First-principles data

According to PBEsol, CaAu2Al (Pnma) has a Debye temperature derived from elastic moduli of 223.7 K. At the PBEsol level, B3N2P (I-4m2) shows a Debye temperature derived from elastic moduli of 1448 K. According to PET-MAD-S 1.6+D3(BJ) (machine-learned potential), Cs2RbAg3As2 (cesium rubidium silver arsenide) (R-3m) has a Debye temperature derived from elastic moduli of 107.5 K. According to PBEsol, intermetallic HfRhPtIn (I-4m2) has a Debye temperature derived from elastic moduli of 277.9 K.